Simulation summary

## La_Hf–V_O pair at the 180° domain wall lying in the (100) plane of the polar o-phase (Pca2₁) of Hf₀.₅Zr₀.₅O₂, wall reversing the tetragonal pattern but preserving polar-layer alignment, cations ordered in alternating c planes, one defect pair per 51 Å² of wall, overall charge +1, nonpolar parent-cell positions (0, 0, 0) and (0.25, -0.25, -0.25), oxygen site with 3-fold coordination
LDA on r2SCAN+rVV10 geometries results
remark: not checked against measurements; the defect partly reverses its neighbours; the defect changes its form as the wall passes; a layer can be half reversed, so the wall's places are only nominal; the wall doesn't stay at some places; the wall slides freely from some places; uncorrected for its images' field, which can attract the wall
defect–domain-wall binding energy (positive = attractive): 0.759 eV

## Sc_Hf–V_O pair at the 180° domain wall lying in the (010) plane of the polar o-phase (Pca2₁) of Hf₀.₅Zr₀.₅O₂, with the tetragonal pattern reversed and the polar layers in register, which is locally Pbca, cations ordered in planes that alternate along c, charge +1, defect at (0, 0, 0) and (0.25, -0.25, 0.25) of the non-polar parent's cell, 3-fold O site, one defect per 53 Å² of wall
HSE06 on r2SCAN+rVV10 geometries results
remark: not checked against measurements; uncorrected for its images' field, which can attract the wall
defect–domain-wall binding energy (positive = attractive): 0.003 eV
magnitude of the defect energy difference between the two domains: 0.001 eV

## germanium substituting for aluminum at the 180-degree domain wall on (112̄0) in wurtzite AlN, IDB in the armchair configuration, defect charge q = +1, DW area of 107 Å² per defect
r2SCAN on r2SCAN+rVV10 geometries results
remark: not checked against measurements; uncorrected for its images' field, which can attract the wall
defect–domain-wall binding energy (positive = attractive): -0.012 eV
magnitude of the defect energy difference between the two domains: 0.000 eV

## scandium substituting for aluminum at the 180-degree domain wall on (213̄0) in wurtzite AlN, IDB*-type domain wall, kink period 2½ cells, stepping by propagation of existing kinks, biaxially strained +2% normal to the polar direction, charge 0, one defect for every 82 Å² of wall
r2SCAN on r2SCAN+rVV10 geometries results
remark: not checked against measurements
defect–domain-wall binding energy (positive = attractive): 0.120 eV
magnitude of the defect energy difference between the two domains: 0.000 eV

## carbon substituted on the oxygen site at the 180° domain wall on (010) in ferroelectric Pca2_1 Hf₀.₅Zr₀.₅O₂, with the tetragonal pattern reversed and the polar layers in register, which is locally Pbca, cations ordered in planes that alternate along c, charge -2, defect at (0.25, 0.75, 0.25) of the non-polar parent's cell, 3-fold O site, one defect per 53 Å² of wall
r2SCAN on r2SCAN+rVV10 geometries results
remark: not checked against measurements; uncorrected for its images' field, which can attract the wall
defect–domain-wall binding energy (positive = attractive): 0.004 eV
magnitude of the defect energy difference between the two domains: 0.000 eV

## Al in place of Hf at the 180° domain wall on (010) in polar orthorhombic (Pca21) HfO2, with the tetragonal pattern reversed and the polar layers in register, which is locally Pbca, charge -1, defect at (0, 0, 0) of the non-polar parent's cell, one defect per 53 Å² of wall
r2SCAN on r2SCAN+rVV10 geometries results
remark: not checked against measurements; uncorrected for its images' field, which can attract the wall
defect–domain-wall binding energy (positive = attractive): 0.011 eV
magnitude of the defect energy difference between the two domains: 0.000 eV

## (101̄0) 180° domain wall decorated with a nitrogen vacancy in wurtzite AlN, zigzag inversion domain boundary IDB*, -2% biaxial strain in the basal plane, charge state +1, one defect per 92 Å² of wall area
r2SCAN on r2SCAN+rVV10 geometries results
remark: not checked against measurements; uncorrected for its images' field, which can attract the wall
defect–domain-wall binding energy (positive = attractive): 0.266 eV
magnitude of the defect energy difference between the two domains: 0.000 eV

## Gd in place of Hf paired with a vacancy of O at the 180° domain wall on (010) in polar orthorhombic (Pca21) HfO2, with the tetragonal pattern reversed and the polar layers in register, which is locally Pbca, charge +1, defect at (0, 0, 0) and (0.25, -0.25, 0.25) of the non-polar parent's cell, 3-fold O site, one defect per 53 Å² of wall
r2SCAN+rVV10 results
remark: not checked against measurements; uncorrected for its images' field, which can attract the wall
defect–domain-wall binding energy (positive = attractive): 0.041 eV
magnitude of the defect energy difference between the two domains: 0.000 eV

## scandium substituting for gallium at the 180-degree domain wall on (213̄0) in wurtzite GaN, IDB* wall with one kink per 2.5 unit cells, moving by kink propagation, q = 0, wall area per defect 87 Å²
r2SCAN+rVV10 results
remark: not checked against measurements
defect–domain-wall binding energy (positive = attractive): 0.128 eV
magnitude of the defect energy difference between the two domains: 0.000 eV

## Y in place of Hf paired with a vacancy of O at the 180° domain wall on (010) in polar orthorhombic (Pca21) HfO2, with the tetragonal pattern reversed and the polar layers in register, which is locally Pbca, charge +1, defect at (0, 0, 0) and (0.25, -0.25, 0.25) of the non-polar parent's cell, 3-fold O site, one defect per 53 Å² of wall
PBEsol on r2SCAN+rVV10 geometries results
remark: not checked against measurements; uncorrected for its images' field, which can attract the wall
defect–domain-wall binding energy (positive = attractive): 0.029 eV
magnitude of the defect energy difference between the two domains: 0.000 eV

## Si_Hf–V_O pair at the 180° domain wall lying in the (010) plane of the polar o-phase (Pca2₁) of Hf₀.₅Zr₀.₅O₂, with the tetragonal pattern reversed and the polar layers in register, which is locally Pbca, cations ordered in planes that alternate along c, charge 0, defect at (0, 0, 0) and (0.25, -0.25, -0.25) of the non-polar parent's cell, 3-fold O site, one defect per 53 Å² of wall
LDA on r2SCAN+rVV10 geometries results
remark: not checked against measurements; the defect partly reverses its neighbours
defect–domain-wall binding energy (positive = attractive): -0.022 eV
magnitude of the defect energy difference between the two domains: 0.021 eV

## aluminum substituting for gallium at the 180-degree domain wall on (101̄0) in wurtzite GaN, inversion boundary IDB* with zigzag structure, defect with q = 0, periodic wall area 99 Å² per defect
r2SCAN on r2SCAN+rVV10 geometries results
remark: not checked against measurements
defect–domain-wall binding energy (positive = attractive): 0.058 eV
magnitude of the defect energy difference between the two domains: 0.000 eV

## yttrium substituting for aluminum at the 180-degree domain wall on (213̄0) in wurtzite AlN, IDB*-type domain wall, kink period 2½ cells, stepping by propagation of existing kinks, biaxially strained +2% normal to the polar direction, charge 0, one defect for every 82 Å² of wall
r2SCAN on r2SCAN+rVV10 geometries results
remark: not checked against measurements
defect–domain-wall binding energy (positive = attractive): 0.139 eV
magnitude of the defect energy difference between the two domains: 0.000 eV

## (101̄0) 180° domain wall decorated with an oxygen vacancy in wurtzite ZnO, inversion boundary IDB* with zigzag structure, defect with q = +2, periodic wall area 201 Å² per defect
PBEsol on r2SCAN+rVV10 geometries results
remark: not checked against measurements; uncorrected for its images' field, which can attract the wall
defect–domain-wall binding energy (positive = attractive): 0.257 eV
magnitude of the defect energy difference between the two domains: 0.002 eV

## Al substituting for Ti at the 180° domain wall on (100) in tetragonal PbTiO₃, SrTiO₃-clamped a and b axes, net charge -1 on the defect, crystal coordinates (0.5, 0.5, 0.5) in the non-polar parent cell, defect density on the wall 1 per 65 Å²
HSE06 on r2SCAN+rVV10 geometries results
remark: not checked against measurements; uncorrected for its images' field, which can attract the wall
defect–domain-wall binding energy (positive = attractive): 0.137 eV
magnitude of the defect energy difference between the two domains: 0.002 eV

## Si in place of Hf at the 180° domain wall on (110) in polar orthorhombic (Pca21) HfO2, with the tetragonal pattern reversed and the polar layers in register, charge 0, defect at (0, 0, 0) of the non-polar parent's cell, one defect per 73 Å² of wall
r2SCAN on r2SCAN+rVV10 geometries results
remark: not checked against measurements; the wall is held partway through a step, so it depends on the defects' spacing
defect–domain-wall binding energy (positive = attractive): 0.421 eV